## HfZrO4 in Pc, Si on Hf's site next to a vacancy of O, on the O site with 2 Hf + 1 Zr neighbours at a mean 2.11 Å, net spin 0 μB at charge 0 and 1 μB at charge -1, in a metastable form at charge -1
r2SCAN meta-GGA results
remark: it has rearranged away from the named sites; this method missed its lab check
ε(0/-) − E_v: 4.22 eV
E_c − ε(0/-): 0.25 eV

## 4H-SiC in P6_3mc, silicon–carbon divacancy, ground-state configuration in each charge state
r2SCAN meta-GGA results
remark: the spin is unsure; its two charges lie on unlike sites or axes; not checked against measurements
ε(+/0) − E_v: 0.74 eV
pressure coefficient of the (+1/0) transition level relative to the valence band maximum: -10 meV/GPa
pressure coefficient of E_C − ε(+1/0): 12 meV/GPa

## wurtzite BeO in P63mc, interstitial Pt
HSE06 hybrid DFT results
remark: a lower state may be missing; spin-orbit coupling matters here, and is left out; less sure for a partly filled d or f shell; the host's gap may be too narrow; this method missed its lab check
ε(+/0) − E_v: 3.49 eV
E_c − ε(+/0): 6.07 eV
ε(0/2-) − E_v: 6.80 eV
E_c − ε(0/2-): 2.77 eV
ε(2-/4-) − E_v: 8.61 eV
E_c − ε(2-/4-): 0.95 eV

## corundum (Al2O3), pair made of H at an interstitial site and F on the O site, total magnetic moment 0 μB for q = +2 and 1 μB for q = +1, metastable configuration at q = +2
HISS results
remark: one charge is never the lowest (negative U); the pair isn't bound at some charges; this method missed its lab check
ε(2+/+) − E_v: 6.43 eV
E_c − ε(2+/+): 3.01 eV

## tetragonal GeO2, Mo at an interstitial site
G₀W₀@r2SCAN + r2SCAN relaxation energies results
remark: a lower state may be missing; less sure for a partly filled d or f shell; an unsure finite-size correction; the host's gap may be too narrow; not converged with the cell's size; not checked against measurements
ε(6+/5+) − E_v: 0.45 eV

## interstitial Ag solute atom in hydrogenated amorphous silicon carbonitride SiCN:H (39% H), ground-state site in each structural model, averaged over models
r2SCAN meta-GGA results
remark: not checked against measurements; the glass is a bond-switching model; charge or spin leaves the guest in some cells; inside a band
ε(2+/+) − E_v: -0.49 eV

## BiSbTe3 in P2/m, Pd on Bi's site, an ordered alloy
HSE06 hybrid DFT results
remark: an unsure finite-size correction; spin-orbit coupling matters here, and is left out; less sure for a partly filled d or f shell; a charge may not be stable; this method missed its lab check
ε(-/3-) − E_v: 0.40 eV
E_c − ε(-/3-): 0.23 eV

## β-Si3N4 in P6_3/m, Tc on the Si site, net spin moment: 2 μB for charge +1, 1 μB for charge 0
r2SCAN meta-GGA results
remark: this method missed its lab check
ε(+/0) − E_v: 1.30 eV
E_c − ε(+/0): 3.69 eV

## luzonite Ga0.75Al0.25As, Au at an interstitial site, ordered alloy
r2SCAN with HSE06 band edges results
remark: a lower state may be missing; spin-orbit coupling matters here, and is left out; less sure for a partly filled d or f shell
ε(+/-) − E_v: 1.22 eV
E_c − ε(+/-): 0.45 eV

## ordered Mg0.5Zn0.5O in Pmc2_1, Y on the Mg site, ordered alloy
HSE06 + a hydrogenic model with r2SCAN's band mass results
remark: the host's gap may be too narrow; this method missed its lab check
ε(+/0) − E_v: 3.78 eV
E_c − ε(+/0): 0.08 eV

## monoclinic ZrO2 in P2_1/c, N at an interstitial site, total magnetic moment 1 μB for q = 0 and 0 μB for q = -1, metastable configuration at q = 0
HSE06 hybrid DFT results
remark: one charge is never the lowest (negative U)
ε(0/-) − E_v: 2.49 eV
E_c − ε(0/-): 2.80 eV

## beta-Ga2O3 in C2/m, pair made of H at an interstitial site and N on the O site, oxygen site having 3 gallium neighbours, mean distance 1.91 Å, excess of spin-up over spin-down worth 1 μB at charge +3 and 0 μB at charge +2, charge +2 relaxed to a metastable form
HSE06 hybrid DFT results
remark: the pair isn't bound at some charges
ε(3+/2+) − E_v: 1.88 eV
E_c − ε(3+/2+): 2.33 eV